Q: What does r2SCAN + SOC give for rhodium silicide in P2₁/c, #14 (r²SCAN geometry, a < b < c setting)?
A: The average Fermi velocity is 3.86 ×10⁵ m/s.

Q: What does r2SCAN give for LaIrSi in P2₁3, #198 (r2SCAN-relaxed structure)?
A: The average Fermi velocity is 4.39 ×10⁵ m/s.